Relaxed structures from a DFT study of interstitial C at the threading edge (a-type) dislocation in AlN (P63mc)

They can include metastable forms and reference structures, such as a clean host or a free molecule. Learned potentials proposed many of the starting structures, and made any amorphous part.

The defect in the dipole's cell (Al340CN340, charge +1, net moment 1 μB), relaxed in r2SCAN:
681
Lattice="26.4386 0 -0.0002 1.6211 26.9622 -0.0001 0 0 9.9566" pbc="T T T"
Al 23.578 18.88 0.071
Al 20.876 18.975 0.12
Al 24.283 21.945 0.063
Al 20.019 21.999 0.078
N 8.988 9.063 1.817
N 22.213 16.193 1.84
N 18.903 0.202 1.899
N 22.175 0.157 1.9
N 25.477 0.256 1.898
N 2.365 0.425 1.896
N 15.581 0.381 1.895
N 5.686 0.597 1.896
N 12.266 0.57 1.897
N 8.976 0.668 1.897
N 20.56 2.825 1.893
N 23.796 2.832 1.894
N 0.631 2.934 1.895
N 17.312 2.909 1.895
N 3.948 3.103 1.895
N 14.01 3.085 1.895
N 7.309 3.308 1.898
N 10.658 3.301 1.898
N 19.002 5.522 1.891
N 22.182 5.481 1.89
N 25.371 5.52 1.891
N 2.158 5.645 1.895
N 15.796 5.644 1.895
N 5.454 5.862 1.903
N 12.513 5.863 1.903
N 8.985 6.25 1.929
N 20.659 8.189 1.882
N 23.724 8.182 1.882
N 17.617 8.29 1.882
N 26.779 8.272 1.882
N 3.34 8.46 1.878
N 14.631 8.476 1.878
N 6.215 8.749 1.853
N 11.761 8.756 1.853
N 22.197 10.879 1.876
N 25.184 10.931 1.876
N 19.216 10.959 1.876
N 1.692 11.117 1.877
N 16.281 11.153 1.877
N 4.595 11.37 1.87
N 13.379 11.387 1.869
N 7.49 11.621 1.854
N 10.485 11.626 1.854
N 20.726 13.607 1.871
N 23.681 13.579 1.87
N 17.821 13.834 1.878
N 26.598 13.772 1.876
N 3.064 14.023 1.876
N 14.909 14.054 1.875
N 5.992 14.237 1.869
N 11.981 14.249 1.868
N 8.987 14.313 1.865
N 25.087 16.402 1.872
N 19.354 16.502 1.879
N 1.535 16.681 1.882
N 16.44 16.729 1.879
N 4.478 16.88 1.877
N 13.492 16.902 1.875
N 7.475 16.985 1.874
N 10.494 16.992 1.873
N 23.562 19.006 1.91
N 26.357 19.32 1.88
N 18.066 19.386 1.876
N 2.877 19.514 1.882
N 5.91 19.633 1.881
N 15.083 19.551 1.88
N 8.979 19.681 1.88
N 12.046 19.653 1.88
N 20.084 21.954 1.915
N 27.389 22.048 1.899
N 16.905 22.126 1.893
N 4.183 22.215 1.892
N 7.378 22.313 1.889
N 10.553 22.333 1.887
N 13.723 22.27 1.888
N 22.142 24.427 1.911
N 25.508 24.527 1.903
N 2.413 24.722 1.898
N 18.76 24.654 1.898
N 15.458 24.83 1.895
N 5.707 24.883 1.894
N 8.963 24.971 1.893
N 12.201 24.953 1.893
N 20.981 19.147 1.964
N 24.047 21.793 1.956
Al 18.922 2.017 2.473
Al 22.177 1.973 2.473
Al 25.452 2.06 2.475
Al 2.323 2.219 2.475
Al 15.626 2.181 2.473
Al 5.658 2.4 2.474
Al 12.301 2.378 2.473
Al 8.982 2.483 2.473
Al 20.582 4.627 2.475
Al 23.783 4.633 2.475
Al 0.572 4.728 2.477
Al 17.373 4.71 2.475
Al 3.846 4.891 2.478
Al 14.113 4.878 2.477
Al 7.207 5.099 2.497
Al 10.762 5.095 2.497
Al 19.104 7.319 2.479
Al 22.189 7.276 2.478
Al 25.281 7.315 2.479
Al 1.912 7.434 2.481
Al 16.051 7.438 2.48
Al 4.91 7.626 2.482
Al 13.065 7.63 2.481
Al 7.734 7.933 2.488
Al 10.244 7.935 2.488
Al 20.684 9.976 2.479
Al 23.706 9.967 2.479
Al 17.689 10.084 2.479
Al 26.713 10.062 2.479
Al 3.229 10.255 2.477
Al 14.747 10.276 2.475
Al 6.128 10.523 2.471
Al 11.85 10.531 2.47
Al 8.989 10.761 2.469
Al 22.197 12.649 2.479
Al 19.213 12.737 2.479
Al 25.19 12.705 2.48
Al 1.688 12.907 2.478
Al 16.294 12.95 2.475
Al 4.595 13.155 2.474
Al 13.384 13.175 2.473
Al 7.508 13.37 2.474
Al 10.469 13.375 2.474
Al 23.699 15.326 2.483
Al 20.708 15.362 2.481
Al 26.614 15.55 2.481
Al 17.82 15.627 2.477
Al 3.071 15.812 2.478
Al 14.91 15.846 2.475
Al 6.005 16.009 2.476
Al 11.969 16.022 2.475
Al 8.987 16.081 2.475
Al 22.214 17.886 2.481
Al 25.068 18.159 2.494
Al 19.421 18.297 2.49
Al 1.469 18.471 2.483
Al 16.516 18.524 2.475
Al 4.431 18.663 2.478
Al 13.533 18.687 2.474
Al 7.458 18.764 2.475
Al 10.504 18.772 2.474
Al 22.572 20.52 2.534
Al 25.869 21.052 2.486
Al 18.464 21.16 2.452
Al 2.634 21.286 2.475
Al 15.267 21.334 2.467
Al 5.812 21.415 2.473
Al 12.117 21.438 2.471
Al 8.97 21.465 2.472
Al 23.853 23.638 2.479
Al 20.379 23.69 2.456
Al 27.241 23.835 2.475
Al 17.059 23.918 2.461
Al 4.103 24.002 2.474
Al 7.355 24.103 2.472
Al 10.575 24.124 2.472
Al 13.796 24.061 2.47
Al 22.149 26.274 2.47
Al 25.468 26.346 2.474
Al 18.821 26.447 2.467
Al 2.362 26.515 2.474
Al 15.505 26.63 2.47
Al 5.681 26.678 2.473
Al 8.964 26.771 2.472
Al 12.222 26.755 2.471
N 7.703 7.842 4.34
N 10.276 7.842 4.34
N 8.989 10.731 4.326
N 7.516 13.351 4.35
N 10.462 13.355 4.349
N 22.223 17.838 4.32
N 18.922 2.034 4.385
N 22.178 1.99 4.385
N 25.453 2.083 4.383
N 2.323 2.247 4.384
N 15.625 2.205 4.385
N 5.662 2.427 4.388
N 12.298 2.402 4.389
N 8.982 2.505 4.389
N 20.584 4.638 4.379
N 23.783 4.646 4.379
N 0.567 4.746 4.38
N 17.378 4.722 4.38
N 3.84 4.912 4.384
N 14.119 4.896 4.384
N 7.222 5.131 4.391
N 10.748 5.125 4.391
N 19.11 7.316 4.371
N 22.19 7.277 4.371
N 25.276 7.316 4.371
N 1.897 7.428 4.368
N 16.067 7.428 4.368
N 4.878 7.602 4.361
N 13.097 7.603 4.361
N 20.682 9.969 4.367
N 23.708 9.962 4.367
N 17.684 10.068 4.366
N 26.718 10.051 4.366
N 3.234 10.237 4.364
N 14.743 10.254 4.364
N 6.131 10.495 4.352
N 11.847 10.502 4.352
N 22.196 12.64 4.364
N 19.201 12.72 4.364
N 25.201 12.692 4.364
N 1.702 12.889 4.366
N 16.279 12.927 4.365
N 4.608 13.136 4.361
N 13.371 13.153 4.361
N 20.697 15.34 4.362
N 23.707 15.309 4.361
N 26.624 15.533 4.366
N 17.804 15.597 4.365
N 3.079 15.796 4.367
N 14.9 15.827 4.366
N 6.011 15.996 4.362
N 11.962 16.008 4.361
N 8.986 16.07 4.359
N 25.061 18.135 4.356
N 19.388 18.236 4.361
N 1.453 18.459 4.374
N 16.519 18.508 4.371
N 4.424 18.656 4.372
N 13.535 18.678 4.369
N 7.456 18.761 4.369
N 10.504 18.768 4.368
N 18.45 21.142 4.386
N 25.834 21.069 4.404
N 2.613 21.294 4.39
N 15.277 21.335 4.381
N 5.803 21.423 4.381
N 12.122 21.443 4.377
N 8.969 21.473 4.377
N 23.863 23.646 4.393
N 20.393 23.749 4.382
N 17.066 23.935 4.385
N 27.23 23.854 4.391
N 4.097 24.022 4.386
N 7.354 24.12 4.382
N 10.577 24.139 4.381
N 13.801 24.076 4.382
N 22.152 26.288 4.393
N 25.469 26.368 4.389
N 2.361 26.542 4.386
N 18.822 26.478 4.385
N 5.681 26.704 4.386
N 15.505 26.653 4.386
N 8.966 26.793 4.385
N 12.222 26.775 4.385
N 22.608 20.592 4.535
Al 5.442 5.871 4.938
Al 12.525 5.87 4.937
Al 8.985 6.307 4.858
Al 8.989 9.003 4.938
Al 24.12 21.851 4.945
Al 18.899 0.235 4.962
Al 22.177 0.19 4.962
Al 25.485 0.292 4.962
Al 15.574 0.414 4.962
Al 2.37 0.459 4.963
Al 5.689 0.623 4.96
Al 12.261 0.595 4.96
Al 8.976 0.689 4.959
Al 20.56 2.848 4.961
Al 17.31 2.934 4.959
Al 23.799 2.857 4.961
Al 0.634 2.963 4.96
Al 3.949 3.131 4.958
Al 14.008 3.111 4.958
Al 7.309 3.335 4.952
Al 10.657 3.328 4.951
Al 19.006 5.532 4.96
Al 22.183 5.492 4.961
Al 25.369 5.534 4.96
Al 2.15 5.658 4.955
Al 15.805 5.654 4.955
Al 20.659 8.184 4.965
Al 23.724 8.179 4.965
Al 17.618 8.28 4.964
Al 26.778 8.266 4.965
Al 3.335 8.445 4.963
Al 14.636 8.458 4.963
Al 6.22 8.714 4.953
Al 11.756 8.719 4.953
Al 19.207 10.94 4.968
Al 22.196 10.864 4.97
Al 25.193 10.915 4.969
Al 1.705 11.096 4.966
Al 16.268 11.129 4.964
Al 4.61 11.345 4.962
Al 13.365 11.361 4.961
Al 7.503 11.591 4.958
Al 10.473 11.595 4.958
Al 20.714 13.578 4.973
Al 23.69 13.553 4.975
Al 26.617 13.746 4.969
Al 17.799 13.799 4.966
Al 3.085 13.997 4.965
Al 14.889 14.028 4.964
Al 6.009 14.214 4.963
Al 11.966 14.226 4.962
Al 8.987 14.295 4.961
Al 22.211 16.152 4.997
Al 19.325 16.437 4.976
Al 25.102 16.363 4.979
Al 1.55 16.656 4.971
Al 16.423 16.703 4.967
Al 4.49 16.862 4.969
Al 13.48 16.884 4.966
Al 7.48 16.973 4.965
Al 10.49 16.979 4.964
Al 20.944 18.926 4.958
Al 23.543 18.908 4.96
Al 26.343 19.296 4.991
Al 18.061 19.358 4.988
Al 2.87 19.502 4.976
Al 15.082 19.538 4.97
Al 5.909 19.629 4.969
Al 12.046 19.647 4.967
Al 8.978 19.679 4.966
Al 16.89 22.145 4.971
Al 19.934 22.083 5.023
Al 27.394 22.07 4.978
Al 4.183 22.23 4.97
Al 7.378 22.325 4.966
Al 10.553 22.342 4.965
Al 13.722 22.28 4.966
Al 22.146 24.472 4.97
Al 25.52 24.572 4.969
Al 18.744 24.701 4.967
Al 2.418 24.754 4.967
Al 5.711 24.908 4.965
Al 15.453 24.854 4.963
Al 8.965 24.99 4.963
Al 12.199 24.972 4.962
Al 22.354 20.604 6.69
N 6.215 8.75 6.831
N 11.761 8.755 6.831
N 8.988 9.063 6.795
N 4.594 11.37 6.848
N 13.379 11.387 6.847
N 7.49 11.621 6.832
N 10.485 11.626 6.832
N 5.992 14.237 6.847
N 11.981 14.249 6.846
N 8.987 14.313 6.844
N 23.54 19.046 6.811
N 20.957 19.154 6.776
N 20.231 21.898 6.812
N 18.904 0.199 6.877
N 22.175 0.159 6.878
N 25.477 0.256 6.875
N 2.365 0.425 6.874
N 15.587 0.371 6.875
N 5.686 0.596 6.875
N 12.268 0.568 6.875
N 8.977 0.667 6.876
N 20.56 2.825 6.872
N 23.796 2.833 6.872
N 0.631 2.934 6.872
N 17.313 2.907 6.873
N 3.948 3.103 6.874
N 14.012 3.082 6.874
N 7.309 3.308 6.877
N 10.659 3.3 6.877
N 19.002 5.522 6.869
N 22.182 5.481 6.868
N 25.371 5.521 6.869
N 2.158 5.645 6.873
N 15.796 5.644 6.874
N 5.454 5.862 6.881
N 12.514 5.862 6.881
N 8.985 6.25 6.907
N 20.659 8.19 6.861
N 23.724 8.183 6.861
N 17.617 8.291 6.861
N 26.778 8.274 6.86
N 3.34 8.461 6.856
N 14.631 8.476 6.856
N 22.197 10.883 6.855
N 25.183 10.936 6.855
N 19.218 10.962 6.855
N 1.691 11.119 6.855
N 16.281 11.154 6.855
N 20.728 13.617 6.851
N 23.678 13.591 6.85
N 17.821 13.835 6.856
N 26.596 13.778 6.855
N 3.064 14.024 6.855
N 14.909 14.054 6.853
N 22.209 16.242 6.857
N 25.082 16.417 6.854
N 19.352 16.506 6.859
N 1.533 16.683 6.859
N 16.44 16.729 6.856
N 4.477 16.88 6.855
N 13.493 16.903 6.853
N 7.475 16.985 6.852
N 10.494 16.992 6.851
N 26.345 19.328 6.869
N 18.068 19.385 6.864
N 2.87 19.513 6.861
N 5.908 19.633 6.859
N 15.087 19.551 6.858
N 8.979 19.681 6.858
N 12.048 19.653 6.858
N 23.996 21.81 6.853
N 27.37 22.047 6.88
N 16.939 22.121 6.869
N 4.178 22.214 6.871
N 7.377 22.313 6.867
N 10.555 22.332 6.866
N 13.732 22.268 6.867
N 22.151 24.432 6.892
N 25.505 24.526 6.884
N 18.781 24.622 6.877
N 2.411 24.72 6.876
N 15.465 24.824 6.872
N 5.707 24.882 6.872
N 8.963 24.97 6.871
N 12.203 24.951 6.871
Al 6.127 10.523 7.449
Al 11.851 10.531 7.449
Al 8.989 10.761 7.447
Al 25.02 18.192 7.449
Al 19.44 18.307 7.447
Al 18.501 21.143 7.438
Al 25.81 21.065 7.434
Al 2.623 21.286 7.448
Al 15.281 21.332 7.448
Al 12.121 21.437 7.449
Al 23.857 23.616 7.444
Al 20.423 23.673 7.445
Al 17.065 23.913 7.448
Al 13.799 24.06 7.449
Al 25.468 26.346 7.447
Al 18.83 26.432 7.45
Al 15.507 26.626 7.449
Al 12.223 26.754 7.45
Al 18.922 2.014 7.451
Al 22.177 1.974 7.452
Al 25.453 2.06 7.452
Al 2.323 2.219 7.453
Al 15.629 2.175 7.452
Al 5.658 2.4 7.452
Al 12.302 2.376 7.452
Al 8.982 2.482 7.452
Al 20.582 4.627 7.454
Al 23.783 4.633 7.454
Al 0.572 4.729 7.455
Al 17.373 4.709 7.454
Al 3.846 4.891 7.457
Al 14.115 4.876 7.456
Al 7.207 5.099 7.475
Al 10.763 5.094 7.475
Al 19.104 7.319 7.457
Al 22.189 7.277 7.457
Al 25.281 7.316 7.458
Al 1.912 7.435 7.46
Al 16.052 7.438 7.459
Al 4.91 7.626 7.46
Al 13.065 7.629 7.46
Al 7.734 7.933 7.466
Al 10.244 7.935 7.466
Al 20.684 9.978 7.458
Al 23.705 9.97 7.458
Al 17.69 10.085 7.457
Al 26.712 10.065 7.458
Al 3.228 10.256 7.455
Al 14.748 10.276 7.454
Al 19.216 12.743 7.458
Al 22.196 12.655 7.459
Al 25.187 12.712 7.458
Al 1.685 12.91 7.455
Al 16.295 12.951 7.454
Al 4.594 13.156 7.452
Al 13.384 13.175 7.451
Al 7.508 13.37 7.453
Al 10.469 13.375 7.452
Al 23.695 15.346 7.462
Al 20.709 15.377 7.462
Al 17.82 15.628 7.456
Al 26.608 15.559 7.457
Al 3.069 15.813 7.456
Al 14.91 15.846 7.453
Al 6.005 16.009 7.455
Al 11.97 16.022 7.453
Al 8.987 16.082 7.453
Al 22.212 17.98 7.466
Al 1.457 18.473 7.461
Al 16.517 18.522 7.457
Al 4.427 18.663 7.455
Al 13.535 18.688 7.453
Al 7.457 18.764 7.453
Al 10.505 18.772 7.452
Al 5.81 21.414 7.45
Al 8.971 21.465 7.45
Al 27.237 23.835 7.45
Al 4.102 24.001 7.451
Al 7.355 24.102 7.451
Al 10.576 24.124 7.45
Al 22.153 26.274 7.451
Al 2.362 26.515 7.451
Al 5.68 26.678 7.451
Al 8.964 26.771 7.45
N 19.11 7.317 9.349
N 22.189 7.278 9.35
N 25.276 7.317 9.349
N 1.897 7.429 9.346
N 16.067 7.428 9.346
N 4.878 7.602 9.339
N 13.098 7.602 9.339
N 7.703 7.842 9.318
N 10.276 7.842 9.318
N 20.683 9.971 9.345
N 23.707 9.964 9.345
N 17.685 10.07 9.345
N 26.716 10.053 9.344
N 3.234 10.237 9.342
N 14.743 10.254 9.342
N 6.132 10.495 9.33
N 11.847 10.502 9.33
N 8.989 10.731 9.304
N 22.195 12.647 9.343
N 19.203 12.725 9.342
N 25.197 12.699 9.342
N 1.702 12.889 9.343
N 16.279 12.927 9.344
N 4.608 13.135 9.339
N 13.371 13.153 9.339
N 7.516 13.351 9.328
N 10.462 13.355 9.327
N 23.701 15.329 9.335
N 20.695 15.355 9.337
N 26.627 15.533 9.342
N 17.8 15.597 9.344
N 3.08 15.795 9.345
N 14.899 15.827 9.344
N 6.012 15.995 9.34
N 11.962 16.007 9.339
N 8.987 16.07 9.337
N 22.191 17.943 9.337
N 25.057 18.141 9.331
N 19.391 18.242 9.34
N 16.511 18.506 9.349
N 4.427 18.655 9.349
N 13.533 18.678 9.347
N 7.456 18.761 9.347
N 10.504 18.768 9.346
N 18.922 2.032 9.363
N 22.177 1.991 9.363
N 25.456 2.089 9.361
N 2.324 2.249 9.362
N 15.627 2.201 9.362
N 5.662 2.427 9.367
N 12.298 2.401 9.367
N 8.982 2.505 9.367
N 20.584 4.638 9.357
N 23.783 4.647 9.357
N 0.568 4.748 9.358
N 17.378 4.722 9.359
N 3.841 4.913 9.362
N 14.12 4.895 9.362
N 7.222 5.131 9.37
N 10.748 5.125 9.369
N 1.458 18.457 9.351
N 25.863 21.086 9.379
N 18.445 21.154 9.357
N 2.624 21.293 9.364
N 15.277 21.336 9.358
N 5.807 21.423 9.358
N 12.122 21.443 9.355
N 8.97 21.473 9.355
N 20.398 23.721 9.366
N 23.899 23.672 9.382
N 17.064 23.936 9.365
N 27.24 23.862 9.37
N 4.1 24.023 9.364
N 7.355 24.121 9.36
N 10.577 24.139 9.359
N 13.801 24.077 9.361
N 22.153 26.286 9.372
N 25.476 26.387 9.364
N 2.364 26.547 9.364
N 18.825 26.466 9.362
N 5.682 26.705 9.364
N 15.505 26.652 9.363
N 8.966 26.793 9.363
N 12.222 26.775 9.363
N 21.466 20.78 9.542
C 22.709 20.774 9.546
Al 8.985 6.307 9.836
Al 18.898 0.231 9.939
Al 22.177 0.192 9.94
Al 25.49 0.302 9.941
Al 15.577 0.408 9.939
Al 2.372 0.461 9.941
Al 5.69 0.624 9.939
Al 12.262 0.595 9.938
Al 8.976 0.689 9.937
Al 20.559 2.848 9.939
Al 17.31 2.932 9.938
Al 23.799 2.858 9.939
Al 0.635 2.966 9.938
Al 3.95 3.132 9.936
Al 14.009 3.11 9.935
Al 7.31 3.336 9.93
Al 10.657 3.328 9.929
Al 19.006 5.533 9.938
Al 22.183 5.493 9.939
Al 25.369 5.535 9.938
Al 2.151 5.659 9.933
Al 15.805 5.653 9.933
Al 5.443 5.872 9.916
Al 12.525 5.87 9.915
Al 20.659 8.186 9.943
Al 23.724 8.18 9.943
Al 17.619 8.281 9.942
Al 26.777 8.267 9.942
Al 3.336 8.446 9.942
Al 14.636 8.458 9.941
Al 6.221 8.714 9.931
Al 11.756 8.718 9.931
Al 8.989 9.003 9.917
Al 19.208 10.943 9.946
Al 22.196 10.868 9.947
Al 25.191 10.92 9.946
Al 1.705 11.096 9.944
Al 16.268 11.129 9.942
Al 4.61 11.345 9.94
Al 13.365 11.361 9.939
Al 7.503 11.591 9.936
Al 10.473 11.595 9.936
Al 26.618 13.745 9.947
Al 17.798 13.8 9.945
Al 3.086 13.997 9.943
Al 14.889 14.027 9.942
Al 6.009 14.214 9.941
Al 11.966 14.226 9.94
Al 8.988 14.295 9.939
Al 22.204 16.192 9.941
Al 19.318 16.446 9.949
Al 1.554 16.655 9.949
Al 16.42 16.703 9.947
Al 4.491 16.861 9.946
Al 13.479 16.884 9.944
Al 7.48 16.973 9.943
Al 10.49 16.98 9.942
Al 18.05 19.369 9.948
Al 15.079 19.541 9.948
Al 5.911 19.629 9.947
Al 12.045 19.648 9.945
Al 8.979 19.679 9.944
Al 16.902 22.142 9.945
Al 27.422 22.076 9.948
Al 4.19 22.232 9.947
Al 7.38 22.326 9.944
Al 10.554 22.343 9.942
Al 13.723 22.28 9.943
Al 22.142 24.466 9.949
Al 25.542 24.606 9.944
Al 18.757 24.677 9.944
Al 2.425 24.76 9.946
Al 5.713 24.909 9.943
Al 15.455 24.853 9.942
Al 8.965 24.991 9.941
Al 12.199 24.972 9.94
Al 20.715 13.589 9.951
Al 23.686 13.566 9.951
Al 25.109 16.362 9.951
Al 26.354 19.301 9.955
Al 2.875 19.502 9.952
